- NiCo3Sn6Te6 (R-3): DFT (r2SCAN) formation energy per atom -0.21 eV per atom
- Au4Y2Rb (I4/mmm): DFT (r2SCAN) formation energy per atom -0.71 eV per atom
- InLiSe2 (I4_1/amd): DFT (r2SCAN) formation energy per atom -0.95 eV per atom
- fresnoite-type V3Rb2O8: r²SCAN+U formation energy per atom -2.45 eV per atom
- V2O5 (Pnma): HSE06+D3 formation energy per atom -2.22 eV per atom [measured: V2O5 (Pmmn): formation enthalpy = -1550.2 kJ/mol (298 K)]
- ZnIn2SiP4 (I-4): r²SCAN+rVV10 formation energy per atom -0.36 eV per atom
- Th3Pt4 (R-3): DFT (r2SCAN) formation energy per atom -1.31 eV per atom
- Nb4Hf3C5 (P-1): DFT (r2SCAN) formation energy per atom -0.78 eV per atom